Simulation summary

## cubic double perovskite Ba<sub>2</sub>BiSbO<sub>6</sub>, +2.4% biaxial strain in the (001) plane, other dimensions held
GLLB-SC results
electron effective mass: 0.36 m_e

## thallium chloride (TlCl) (space group Cmcm, orthorhombic)
GLLB-SC results
electron effective mass: 0.33 m_e
expt.: TlCl (phase not stated): electron mass = 0.551 m_e (polaron mass, at 5 K or lower, cyclotron resonance)

## Ta2O5 (space group Cmmm), +4.5% biaxial strain in the (001) plane, other dimensions held
GGA-PBE results
remark: doubtful
electron effective mass: 0.44 m_e

## GeSb2S4 (space group R3m)
r2SCAN+rVV10 results
remark: doubtful: the gap is so narrow that the bands may be inverted
electron effective mass: 0.28 m_e

## KCuZrS<sub>3</sub> (space group Cmcm, orthorhombic), +1% biaxial strain in the (100) plane
LDA results
remark: doubtful
electron effective mass: 0.57 m_e

## TiRuTe (space group F-43m, cubic), +3% biaxial strain in the (111) plane
GGA-PBEsol results
electron effective mass: 0.64 m_e

## ordered Sc<sub>0.6</sub>Al<sub>0.4</sub>N (space group Immm, orthorhombic), +1% biaxial strain in the (001) plane
GGA-PBEsol results
electron effective mass: 0.31 m_e

## K<sub>2</sub>YTe<sub>2</sub>F (space group Cmmm, orthorhombic)
GGA-PBEsol results
electron effective mass: 0.33 m_e

## Sb2O3 (space group Pccn), -0.5% biaxial strain in the (010) plane
GGA-PBEsol results
electron effective mass: 0.51 m_e

## LuAl3O6 (space group R3), on the lattice of GaAl3O6
r²SCAN results
electron effective mass: 0.49 m_e

## Ba<sub>2</sub>ScNbO<sub>6</sub> (space group Pmm2, orthorhombic), -1.2% biaxial strain in the (010) plane
GGA-PBEsol results
remark: doubtful
electron effective mass: 0.80 m_e

## GaAlN2 (space group Cm), +2% biaxial strain in the (010) plane
GGA-PBE results
electron effective mass: 0.22 m_e